crystal	symmetry	system	method	remark	shortest Ag–C bond length, q = -2 [Å]	shortest Ag–C bond length, q = -3 [Å]
B4 C1	Cm	Ag interstitial (Ag_i)	hybrid DFT (HSE06)	the guest may have taken a host atom's site	2.02	2.02